Calculated properties

At the hybrid DFT (HSE06) level, cubic BaSnHf2O6 (Fm-3m, No. 225) shows a calculated E_gap of 3.75 eV.

According to hybrid DFT (HSE06), tetragonal Na2HgSnSe4 (I-42m, No. 121) has a calculated E_gap of 2.10 eV.

According to r²SCAN0, monoclinic Pb3Te2Br2 (C2/m, No. 12) (+1.5% biaxial strain in the (001) plane) has a calculated E_gap of 2.42 eV.

According to evGW0@r²SCAN, tetragonal Rb2CaMgSb2 (P-4m2, No. 115) (+0.5% uniaxial strain along [001]) has a calculated E_gap of 2.21 eV.

According to hybrid DFT (HSE06), SnGeO2 (Pc) has a calculated E_gap of 2.46 eV.

At the HSE12s level, orthorhombic PbCd2SnSe4 (Pmmm, No. 47) shows a calculated E_gap of 0.00 eV.

At the hybrid DFT (HSE06) level, GaAl3N2As2 (Cm) (-1.5% biaxial strain in the (010) plane, other dimensions held) shows a calculated E_gap of 0.59 eV.

According to hybrid DFT (HSE06), 21R-SiC has a calculated E_gap of 2.76 eV. When SiC (R3m) is measured, the band gap is 2.86 eV (21R, 4.2 K, indirect, exciton gap (exciton binding energy not added)).

According to vdW-DF2, rhombohedral CdGaBiSe (R3m, No. 160) has a calculated E_gap of 0.00 eV.

At the DFT (LDA) level, tetragonal NbRu (P4/nmm, No. 129) shows a calculated E_gap of 0.00 eV.

At the hybrid DFT (HSE06) level, trigonal Sc2Zr3N4 (P-3m1, No. 164) shows a calculated E_gap of 0.00 eV.

According to B3PW91, trigonal RbTlAg2Te2 (P-3m1, No. 164) (on the lattice of RbKAg2Te2) has a calculated E_gap of 1.46 eV.

According to hybrid DFT (HSE06), LuSe2 (C2/m) has a calculated E_gap of 1.65 eV.

At the DFT (LDA) level, hexagonal SrGa2P2 (P63/mmc, No. 194) (remark: doubtful: the gap is so narrow that the bands may be crossed or inverted) shows a calculated E_gap of 0.09 eV.

According to r²SCANh, rocksaline MgWN2 has a calculated E_gap of 1.67 eV.

At the hybrid DFT (HSE06) level, monoclinic WNb3S7Te (Pm, No. 6) (+2.4% biaxial strain in the (001) plane) shows a calculated E_gap of 0.00 eV.

According to rVV10, monoclinic C18H10Br2O2S2 (P21/c, No. 14) has a calculated E_gap of 1.10 eV.

According to DFT (r2SCAN), trigonal YGeTaO6 (P312, No. 149) (-3% biaxial strain in the (0001) plane, other dimensions held) has a calculated E_gap of 4.42 eV.

According to DFT (LDA), hexagonal InSb (P63/mmc, No. 194) has a calculated E_gap of 0.00 eV. Experimentally, InSb (F-43m) has a band gap of 0.17 eV (298 K, direct).

According to hybrid DFT (HSE06), orthorhombic Sc2TiO5 (Cmcm, No. 63) has a calculated E_gap of 4.88 eV.

At the TPSSh level, H8Fe3P2O12 (P21/c) shows a calculated E_gap of 2.56 eV.

According to DFT (PBEsol), orthorhombic PdGa4 (Ccce, No. 68) has a calculated E_gap of 0.00 eV.

At the LC-ωPBE level, tetragonal NaHTe (P4/nmm, No. 129) shows a calculated E_gap of 7.72 eV.

At the PBEsol+SOC level, half-Heusler ErPdBi shows a calculated E_gap of 0.00 eV.